DFT results

GaMnMo4Se8 in No. 216, -3% biaxial strain in the (111) plane
functional: DFT (PBEsol)
density of states within about 0.4 eV of the Fermi level: 0.456 states/eV per atom
spin polarisation near the Fermi level: -67.87 %
largest spin moment on one atom: 2.662 μB
energy relative to the unstrained cell: 15.73 meV/atom
mean in-plane stress, positive in tension: -4.235 GPa

SnInAu8Pd2 in No. 2, -1.5% biaxial strain in the (001) plane
functional: DFT (r2SCAN)
remark: doubtful
energy relative to the unstrained cell: 2.780 meV/atom

CoTaSc2 in No. 44, -1% biaxial strain in the (010) plane
functional: hybrid DFT (HSE06)
density of states within about 0.2 eV of the Fermi level: 0.460 states/eV per atom
mean Fermi velocity: 4.481 10⁵ m/s
energy relative to the unstrained cell: 3.333 meV/atom
mean in-plane stress, positive in tension: -2.909 GPa

1T-PtS2
functional: rev-vdW-DF2
bulk modulus: 52 GPa

SnPt in No. 221
functional: DFT (PBEsol)
remark: doubtful
transverse speed of sound in a polycrystal: 0.571 km/s
elastic Debye temperature: 73.56 K

ThLi2As2 in No. 164
functional: hybrid DFT (HSE06)
calculated smallest direct gap: 1.812 eV
shear modulus (Hill average): 38.80 GPa
Young's modulus (Hill average): 94.70 GPa
elastic constant C11: 120.3 GPa
elastic constant C12: 26.77 GPa
elastic constant C13: 30.43 GPa

Ni3Sr2O5 in No. 65
functional: mBEEF
remark: doubtful: it includes the strain energy of another functional's geometry
formation energy: -1.8 eV per atom

ordered MgGeP1.5As0.5 in No. 5, P1 order with 67% unlike pairs
functional: DFT (r2SCAN)
calculated band gap: 1.7 eV

GaAs5 in No. 9, at 6 GPa
functional: r2SCAN+D3(BJ)
reflectance at 589 nm: 71.12 %
refractive index at 589 nm: 3.428
extinction coefficient at 589 nm: 5.279
refractive index at 193 nm: 0.975
extinction coefficient at 193 nm: 2.336

CrRuFeAl in F-43m
functional: DFT (PBEsol)
density of states within about 0.2 eV of the Fermi level: 0.854 states/eV per atom
mean Fermi velocity: 1.433 10⁵ m/s
spin polarisation near the Fermi level: 87.91 %
largest spin moment on one atom: 1.060 μB

Pt2TaMg in No. 225
functional: vdW-DF3-opt2
volume: 16 Å³ per atom

AlNi in No. 198
functional: hybrid DFT (HSE06)
density of states within about 0.2 eV of the Fermi level: 0.243 states/eV per atom

Li8TeSe3O16 in No. 3
functional: DFT (r2SCAN)
mean electron effective mass: 0.83 electron masses

Mn2SeTe in P3m1
functional: DFT (PBEsol)
remark: not the ground state
elastic constant C13: 33.36 GPa
elastic constant C33: 64.51 GPa
elastic constant C44: 9.75 GPa
largest spin moment on one atom: 4.388 μB
Poisson's ratio (Hill average): 0.382
longitudinal speed of sound in a polycrystal: 3.410 km/s

Bi3SbS3 in P21/m
functional: PET-OMAD-S (machine-learned potential)
shear modulus (Hill average): 19.09 GPa
Young's modulus (Hill average): 47.53 GPa
Poisson's ratio (Hill average): 0.245
longitudinal speed of sound in a polycrystal: 2.900 km/s
transverse speed of sound in a polycrystal: 1.685 km/s
elastic Debye temperature: 179.5 K

MgZrCoIn in F-43m
functional: hybrid DFT (HSE06)
mean electron effective mass: 1.02 electron masses

C20H20S2 in P-1, at 2 GPa
functional: GW (G0W0@HSE06)
calculated band gap: 4.5 eV

YGaI in P-3m1
functional: HSE06+D3(BJ)
remark: doubtful: it includes the strain energy of another functional's geometry
formation energy: -1.4 eV per atom

In4Ga2P5As in P3m1, +4.5% uniaxial strain along [1-100]
functional: GFN1-xTB (tight binding)
energy relative to the unstrained cell: 11.41 meV/atom
uniaxial stress, positive in tension: 3.302 GPa

In3PAsSb in No. 6, -3.6% uniaxial strain along [100], other dimensions held
functional: hybrid DFT (HSE06)
calculated band gap: 0.4 eV

AuRu5 in No. 123, on the lattice of Pt5Au
functional: hybrid DFT (HSE06)
calculated band gap: 0.0 eV

Ca4N2Se in No. 63
functional: hybrid DFT (HSE06)
formation energy: -1.2 eV per atom

NiSe2 in P63/mmc
functional: PET-OMat-S (machine-learned potential)
remark: doubtful: it includes the strain energy of another functional's geometry
energy relative to the pyrite structure: 121.9 meV/atom

α-B2O3, started as P3121
functional: DFT (r2SCAN)
formation energy: -2.6 eV per atom
experimental value: formation enthalpy = -1272.8 kJ/mol (hexagonal, 298 K)